When an ordered monolayer of the phosphonic acid C4H11O3P (R-PO(OH)2 → RPO3H* + ½ H2, R = butyl) on unmodified copper (100) (4.51 molecules per nm², 2 per cell) is calculated with rev-vdW-DF2, the number of gauche bonds in the tails is 0 per cell, the mean number of bonds to the surface is 3 per molecule and the mean bond length from the molecule's O to the surface's Cu is 2.12 Å.
We ran rev-vdW-DF2 on an ordered monolayer of the carboxylic acid C12H24O3 (R-COOH → RCOO* + ½ H2, R = 11-hydroxyundecyl) on unmodified ruthenium (0001) (5.29 molecules per nm², 1 per cell) and found that its number of gauche bonds in the tails is 0 per cell, its mean number of bonds to the surface is 2 per molecule and its mean bond length from the molecule's O to the surface's Ru is 2.10 Å.
We ran rev-vdW-DF2 on an ordered monolayer of the amine C8H19N (R-NH2 → RNH2*, R = octyl) on bare W(110) (4.72 molecules per nm², 1 per cell) and found that its number of gauche bonds in the tails is 0 per cell, its mean number of bonds to the surface is 1 per molecule and its bond length from the molecule's N to the surface's W is 2.31 Å.